Within PET-OMat-S (machine-learned potential), Mn<sub>2</sub>Fe<sub>2</sub>PdPt<sub>5</sub>Ni<sub>6</sub> (Fmm2) is found to have a heat of formation of -0.22 eV atom⁻¹.
BaIn<sub>4</sub>Sb<sub>2</sub> (C2/m) was studied in HSE06 hybrid DFT (remark: doubtful: it includes the strain energy of another functional's geometry), where its heat of formation equals -0.33 eV atom⁻¹.
Within DFT-LDA, TiCu<sub>2</sub>F<sub>8</sub> (P-3m1) (remark: doubtful: it includes the strain energy of another functional's geometry) is found to have a heat of formation of -2.37 eV atom⁻¹.
MgCdZn<sub>2</sub>Se<sub>2</sub>S<sub>2</sub> (Cm) was studied in MACE-MPA-0 (machine-learned potential), where its heat of formation equals -0.85 eV atom⁻¹.
BiTaO4 (P-1) was studied in r2SCAN meta-GGA, where its heat of formation equals -2.45 eV atom⁻¹.
Within r2SCAN+D3(BJ), V4Se3S5 (Cm) (remark: doubtful: it includes the strain energy of another functional's geometry) is found to have a heat of formation of -0.99 eV atom⁻¹.
Within MACE-MPA-0 (machine-learned potential), HfCrFeAl (F-43m) is found to have a heat of formation of -0.17 eV atom⁻¹.
Within HSE06 hybrid DFT, GaAlNAs (P222<sub>1</sub>) (remark: doubtful: it includes the strain energy of another functional's geometry) is found to have a heat of formation of -0.40 eV atom⁻¹.
SrAgIn<sub>2</sub> (R-3m) was studied in optPBE-vdW, where its heat of formation equals -0.31 eV atom⁻¹.
A 2D sheet of Bi<sub>2</sub>PoSe<sub>2</sub> (R3m) (1L) was studied in rVV10, where its heat of formation equals -0.21 eV atom⁻¹.
SrIrGe3 (I4mm) was studied in r2SCAN+SOC (remark: doubtful: it includes the strain energy of another functional's geometry), where its heat of formation equals -0.57 eV atom⁻¹.
A 2D sheet of Pt<sub>3</sub>Se<sub>4</sub>Te<sub>2</sub> (Cm) (1L) was studied in r2SCAN+D3(BJ), where its heat of formation equals -0.30 eV atom⁻¹.
Sn<sub>2</sub>TiTe<sub>5</sub>Se (Cm) was studied in DFT-LDA (remark: doubtful: it includes the strain energy of another functional's geometry), where its heat of formation equals -0.32 eV atom⁻¹.
Within DFT (PBEsol), Rh4Cu3NiAl4 (Amm2) is found to have a heat of formation of -0.25 eV atom⁻¹.
Sc2SnN (P63/mmc) was studied in r2SCAN+SOC (remark: doubtful: it includes the strain energy of another functional's geometry), where its heat of formation equals -1.43 eV atom⁻¹.
Within MS-PBEl, Au<sub>2</sub>CuAgIn<sub>4</sub>Te<sub>8</sub> (Amm2) is found to have a heat of formation of -0.25 eV atom⁻¹.
Within BEEF-vdW, La<sub>6</sub>NSe<sub>3</sub>S<sub>2</sub> (C2/m) (remark: doubtful: it includes the strain energy of another functional's geometry) is found to have a heat of formation of -1.94 eV atom⁻¹.
Zr<sub>2</sub>TiSe<sub>3</sub>Te<sub>3</sub> (Cm) was studied in SevenNet-0 (machine-learned potential) (remark: doubtful: it includes the strain energy of another functional's geometry), where its heat of formation equals -1.05 eV atom⁻¹.
ScSnGe2 (scandium tin germanide) (#63) was studied in DFT (PBEsol), where its heat of formation equals -0.33 eV atom⁻¹.
Within r2SCAN meta-GGA, Nb<sub>3</sub>V<sub>3</sub>CoRh (R3) is found to have a heat of formation of -0.16 eV atom⁻¹.
Within r2SCAN meta-GGA, Ca<sub>4</sub>IrZn (C2/c) (remark: doubtful: it includes the strain energy of another functional's geometry) is found to have a heat of formation of -0.28 eV atom⁻¹.
Within PBEsol+D3(BJ), Mg<sub>2</sub>CdO<sub>3</sub> (C2/c) (remark: doubtful: it includes the strain energy of another functional's geometry) is found to have a heat of formation of -2.22 eV atom⁻¹.
Ag<sub>7</sub>AuSn (Imm2) was studied in DFT (PBEsol), where its heat of formation equals -0.04 eV atom⁻¹.
BaSn5Te6 (C2/m) was studied in OFR2 (remark: doubtful: it includes the strain energy of another functional's geometry), where its heat of formation equals -0.51 eV atom⁻¹.